{"formula": "tetragonal Ti2VRu3 intermetallic", "sg": "No. 123", "xc": "DFT (r2SCAN)", "unscreened Drude plasma energy [eV]": 3.44, "lowest bulk plasmon energy [eV]": 10.92, "solar absorptivity of the opaque material [%]": 40, "T_lum (film thickness 10 nm) [%]": 8, "mean ε2 over 800–2500 nm (interband only, no Drude term)": 37}
{"formula": "tetragonal LaPt3P (lanthanum platinum phosphide)", "sg": "No. 107", "xc": "DFT (r2SCAN)", "unscreened Drude plasma energy [eV]": 3.70, "lowest of the three principal unscreened plasma energies [eV]": 3.59, "lowest bulk plasmon energy [eV]": 14.46, "negative of the ratio of the real to the imaginary part of the permittivity at 633 nm": 0.08, "solar absorptivity of the opaque material [%]": 46, "T_lum (film thickness 10 nm) [%]": 35}
{"formula": "tetragonal HfMo2Al2 intermetallic", "sg": "No. 127", "xc": "DFT (r2SCAN)", "unscreened Drude plasma energy [eV]": 2.27, "lowest of the three principal unscreened plasma energies [eV]": 2.02, "lowest bulk plasmon energy [eV]": 19.64, "solar absorptivity of the opaque material [%]": 51, "T_lum (film thickness 10 nm) [%]": 22, "bandwidth of hyperbolic dispersion [eV]": 0.00}
{"formula": "monoclinic ScTa2NbC4 (scandium tantalum niobium carbide)", "sg": "No. 10", "xc": "DFT (r2SCAN)", "unscreened Drude plasma energy [eV]": 5.55, "lowest of the three principal unscreened plasma energies [eV]": 5.26, "lowest bulk plasmon energy [eV]": 22.44, "solar absorptivity of the opaque material [%]": 46, "T_lum (film thickness 10 nm) [%]": 46, "bandwidth of hyperbolic dispersion [eV]": 0.00}
{"formula": "hexagonal ZrSnS2 (zirconium tin sulfide)", "sg": "No. 194", "xc": "DFT (r2SCAN)", "unscreened Drude plasma energy [eV]": 4.05, "lowest of the three principal unscreened plasma energies [eV]": 2.27, "lowest bulk plasmon energy [eV]": 18.48, "solar absorptivity of the opaque material [%]": 53, "T_lum (film thickness 10 nm) [%]": 50, "bandwidth of hyperbolic dispersion [eV]": 0.00}
{"formula": "hexagonal Hf4AlSnC2 (hafnium aluminum tin carbide)", "sg": "No. 187", "xc": "DFT (r2SCAN)", "unscreened Drude plasma energy [eV]": 4.26, "lowest of the three principal unscreened plasma energies [eV]": 3.12, "lowest bulk plasmon energy [eV]": 17.62, "solar absorptivity of the opaque material [%]": 47, "T_lum (film thickness 10 nm) [%]": 31, "bandwidth of hyperbolic dispersion [eV]": 0.00}
{"formula": "tetragonal Pt8In2Bi intermetallic", "sg": "No. 123", "xc": "DFT (r2SCAN)", "unscreened Drude plasma energy [eV]": 3.33, "lowest of the three principal unscreened plasma energies [eV]": 3.24, "lowest bulk plasmon energy [eV]": 22.06, "negative of the ratio of the real to the imaginary part of the permittivity at 633 nm": 0.33, "solar absorptivity of the opaque material [%]": 34, "T_lum (film thickness 10 nm) [%]": 16}
{"formula": "orthorhombic Au2AgSb (gold silver antimonide)", "sg": "No. 26", "xc": "DFT (r2SCAN)", "unscreened Drude plasma energy [eV]": 6.11, "lowest of the three principal unscreened plasma energies [eV]": 5.96, "lowest bulk plasmon energy [eV]": 10.68, "negative of the ratio of the real to the imaginary part of the permittivity at 633 nm": 0.93, "solar absorptivity of the opaque material [%]": 26, "T_lum (film thickness 10 nm) [%]": 24}
{"formula": "monoclinic CaPtGaSn intermetallic", "sg": "No. 12", "xc": "DFT (r2SCAN)", "unscreened Drude plasma energy [eV]": 4.53, "lowest of the three principal unscreened plasma energies [eV]": 3.98, "lowest bulk plasmon energy [eV]": 13.51, "solar absorptivity of the opaque material [%]": 43, "T_lum (film thickness 10 nm) [%]": 27, "bandwidth of hyperbolic dispersion [eV]": 0.00}
{"formula": "La2BiO2", "sg": "I4/mmm", "xc": "DFT (r2SCAN)", "unscreened Drude plasma energy [eV]": 4.14, "lowest of the three principal unscreened plasma energies [eV]": 0.16, "lowest bulk plasmon energy [eV]": 2.02, "width of the transparent region above the plasmon frequency [eV]": 0.61, "solar absorptivity of the opaque material [%]": 52, "T_lum (film thickness 10 nm) [%]": 92}
{"formula": "monoclinic Sr3In2Si4 (strontium indium silicide)", "sg": "No. 12", "xc": "DFT (r2SCAN)", "unscreened Drude plasma energy [eV]": 1.70, "lowest of the three principal unscreened plasma energies [eV]": 1.12, "lowest bulk plasmon energy [eV]": 12.38, "solar absorptivity of the opaque material [%]": 53, "T_lum (film thickness 10 nm) [%]": 23, "bandwidth of hyperbolic dispersion [eV]": 0.00}
{"formula": "rhombohedral Sc8Ge3PSe4", "sg": "No. 166", "xc": "DFT (r2SCAN)", "unscreened Drude plasma energy [eV]": 2.93, "lowest of the three principal unscreened plasma energies [eV]": 2.82, "lowest bulk plasmon energy [eV]": 17.60, "solar absorptivity of the opaque material [%]": 59, "T_lum (film thickness 10 nm) [%]": 36, "bandwidth of hyperbolic dispersion [eV]": 0.00}
{"formula": "Y2Rh5InAl2", "sg": "P4/mbm", "xc": "DFT (r2SCAN)", "unscreened Drude plasma energy [eV]": 3.53, "lowest of the three principal unscreened plasma energies [eV]": 2.44, "lowest bulk plasmon energy [eV]": 13.26, "negative of the ratio of the real to the imaginary part of the permittivity at 633 nm": 0.26, "solar absorptivity of the opaque material [%]": 43, "T_lum (film thickness 10 nm) [%]": 29}
{"formula": "ScNbB3", "sg": "Cmcm", "xc": "DFT (r2SCAN)", "unscreened Drude plasma energy [eV]": 4.59, "lowest of the three principal unscreened plasma energies [eV]": 3.76, "lowest bulk plasmon energy [eV]": 21.23, "solar absorptivity of the opaque material [%]": 48, "T_lum (film thickness 10 nm) [%]": 27, "bandwidth of hyperbolic dispersion [eV]": 0.00}
{"formula": "orthorhombic Pd3Ga2Al8 intermetallic", "sg": "No. 65", "xc": "DFT (r2SCAN)", "unscreened Drude plasma energy [eV]": 4.14, "lowest of the three principal unscreened plasma energies [eV]": 3.71, "lowest bulk plasmon energy [eV]": 15.60, "solar absorptivity of the opaque material [%]": 37, "T_lum (film thickness 10 nm) [%]": 12, "bandwidth of hyperbolic dispersion [eV]": 0.00}
{"formula": "orthorhombic ScRuCuAl intermetallic", "sg": "No. 47", "xc": "DFT (r2SCAN)", "unscreened Drude plasma energy [eV]": 5.59, "lowest of the three principal unscreened plasma energies [eV]": 4.69, "lowest bulk plasmon energy [eV]": 16.60, "solar absorptivity of the opaque material [%]": 44, "T_lum (film thickness 10 nm) [%]": 29, "bandwidth of hyperbolic dispersion [eV]": 0.00}
{"formula": "tetragonal SrCu8P4 (strontium copper phosphide)", "sg": "No. 87", "xc": "DFT (r2SCAN)", "unscreened Drude plasma energy [eV]": 3.50, "lowest of the three principal unscreened plasma energies [eV]": 2.81, "lowest bulk plasmon energy [eV]": 16.27, "solar absorptivity of the opaque material [%]": 55, "T_lum (film thickness 10 nm) [%]": 33, "bandwidth of hyperbolic dispersion [eV]": 0.00}
{"formula": "tetragonal CaCu4Si3 (calcium copper silicide)", "sg": "No. 123", "xc": "DFT (r2SCAN)", "unscreened Drude plasma energy [eV]": 6.12, "lowest of the three principal unscreened plasma energies [eV]": 5.57, "lowest bulk plasmon energy [eV]": 16.01, "negative of the ratio of the real to the imaginary part of the permittivity at 633 nm": 1.3, "solar absorptivity of the opaque material [%]": 34, "T_lum (film thickness 10 nm) [%]": 55}
{"formula": "tetragonal TiNi6Ga intermetallic", "sg": "No. 123", "xc": "DFT (r2SCAN)", "unscreened Drude plasma energy [eV]": 3.11, "lowest of the three principal unscreened plasma energies [eV]": 3.01, "lowest bulk plasmon energy [eV]": 13.43, "negative of the ratio of the real to the imaginary part of the permittivity at 633 nm": 0.44, "solar absorptivity of the opaque material [%]": 35, "T_lum (film thickness 10 nm) [%]": 15}
{"formula": "tetragonal TaNb5Pt2 intermetallic", "sg": "No. 115", "xc": "DFT (r2SCAN)", "unscreened Drude plasma energy [eV]": 2.57, "lowest of the three principal unscreened plasma energies [eV]": 2.50, "lowest bulk plasmon energy [eV]": 16.33, "negative of the ratio of the real to the imaginary part of the permittivity at 633 nm": 0.14, "solar absorptivity of the opaque material [%]": 33, "T_lum (film thickness 10 nm) [%]": 11}
{"formula": "rhombohedral NbRuTe (niobium ruthenium telluride)", "sg": "No. 166", "xc": "r²SCAN+rVV10", "unscreened Drude plasma energy [eV]": 2.59, "lowest of the three principal unscreened plasma energies [eV]": 0.90, "lowest bulk plasmon energy [eV]": 0.75, "width of the transparent region above the plasmon frequency [eV]": 0.15, "solar absorptivity of the opaque material [%]": 58, "T_lum (film thickness 10 nm) [%]": 25}
{"formula": "tetragonal Ta2NiPt intermetallic", "sg": "No. 99", "xc": "DFT (r2SCAN)", "unscreened Drude plasma energy [eV]": 4.72, "lowest of the three principal unscreened plasma energies [eV]": 3.68, "lowest bulk plasmon energy [eV]": 16.28, "solar absorptivity of the opaque material [%]": 43, "T_lum (film thickness 10 nm) [%]": 17, "bandwidth of hyperbolic dispersion [eV]": 0.00}
{"formula": "tetragonal Ca2TiPt3Ge4 (calcium titanium platinum germanide)", "sg": "No. 115", "xc": "DFT (r2SCAN)", "unscreened Drude plasma energy [eV]": 3.60, "lowest of the three principal unscreened plasma energies [eV]": 1.88, "lowest bulk plasmon energy [eV]": 15.36, "negative of the ratio of the real to the imaginary part of the permittivity at 633 nm": 0.08, "solar absorptivity of the opaque material [%]": 43, "T_lum (film thickness 10 nm) [%]": 26}
{"formula": "monoclinic Rh4Zn5Ge (rhodium zinc germanide)", "sg": "No. 12", "xc": "DFT (r2SCAN)", "unscreened Drude plasma energy [eV]": 4.73, "lowest of the three principal unscreened plasma energies [eV]": 3.48, "lowest bulk plasmon energy [eV]": 16.05, "negative of the ratio of the real to the imaginary part of the permittivity at 633 nm": 0.09, "solar absorptivity of the opaque material [%]": 42, "T_lum (film thickness 10 nm) [%]": 27}
{"formula": "LaSc2Co", "sg": "P4/mmm", "xc": "DFT (r2SCAN)", "unscreened Drude plasma energy [eV]": 4.26, "lowest of the three principal unscreened plasma energies [eV]": 2.41, "lowest bulk plasmon energy [eV]": 12.06, "negative of the ratio of the real to the imaginary part of the permittivity at 633 nm": 0.17, "solar absorptivity of the opaque material [%]": 40, "T_lum (film thickness 10 nm) [%]": 23}
{"formula": "tetragonal TiRu4Sn3 intermetallic", "sg": "No. 139", "xc": "DFT (r2SCAN)", "unscreened Drude plasma energy [eV]": 2.53, "lowest of the three principal unscreened plasma energies [eV]": 1.89, "lowest bulk plasmon energy [eV]": 19.65, "solar absorptivity of the opaque material [%]": 50, "T_lum (film thickness 10 nm) [%]": 18, "bandwidth of hyperbolic dispersion [eV]": 0.00}
{"formula": "tetragonal V4W3Mo4 intermetallic", "sg": "No. 139", "xc": "DFT (r2SCAN)", "unscreened Drude plasma energy [eV]": 6.34, "lowest of the three principal unscreened plasma energies [eV]": 5.61, "lowest bulk plasmon energy [eV]": 11.85, "negative of the ratio of the real to the imaginary part of the permittivity at 633 nm": 0.07, "solar absorptivity of the opaque material [%]": 35, "T_lum (film thickness 10 nm) [%]": 17}
{"formula": "tetragonal SrCa2LaCo intermetallic", "sg": "No. 123", "xc": "DFT (r2SCAN)", "unscreened Drude plasma energy [eV]": 2.39, "lowest of the three principal unscreened plasma energies [eV]": 2.05, "lowest bulk plasmon energy [eV]": 10.26, "negative of the ratio of the real to the imaginary part of the permittivity at 633 nm": 0.28, "solar absorptivity of the opaque material [%]": 46, "T_lum (film thickness 10 nm) [%]": 35}
{"formula": "trigonal InTiS2 (indium titanium sulfide)", "sg": "No. 156", "xc": "r²SCAN+rVV10", "unscreened Drude plasma energy [eV]": 4.37, "lowest of the three principal unscreened plasma energies [eV]": 1.91, "lowest bulk plasmon energy [eV]": 7.89, "negative of the ratio of the real to the imaginary part of the permittivity at 633 nm": 0.17, "solar absorptivity of the opaque material [%]": 47, "T_lum (film thickness 10 nm) [%]": 42}
{"formula": "Zr5Rh6In", "sg": "Immm", "xc": "DFT (r2SCAN)", "unscreened Drude plasma energy [eV]": 3.16, "lowest of the three principal unscreened plasma energies [eV]": 2.48, "lowest bulk plasmon energy [eV]": 12.14, "solar absorptivity of the opaque material [%]": 44, "T_lum (film thickness 10 nm) [%]": 32, "bandwidth of hyperbolic dispersion [eV]": 0.00}
{"formula": "orthorhombic In3Te (indium telluride)", "sg": "No. 59", "xc": "r²SCAN+rVV10", "unscreened Drude plasma energy [eV]": 4.64, "lowest of the three principal unscreened plasma energies [eV]": 3.48, "lowest bulk plasmon energy [eV]": 11.74, "negative of the ratio of the real to the imaginary part of the permittivity at 633 nm": 0.39, "solar absorptivity of the opaque material [%]": 29, "T_lum (film thickness 10 nm) [%]": 12}
{"formula": "monoclinic Ag2TaBr8 (silver tantalum bromide)", "sg": "No. 10", "xc": "r²SCAN+rVV10", "unscreened Drude plasma energy [eV]": 1.69, "lowest of the three principal unscreened plasma energies [eV]": 0.35, "lowest bulk plasmon energy [eV]": 18.56, "solar absorptivity of the opaque material [%]": 78, "T_lum (film thickness 10 nm) [%]": 63, "bandwidth of hyperbolic dispersion [eV]": 0.52}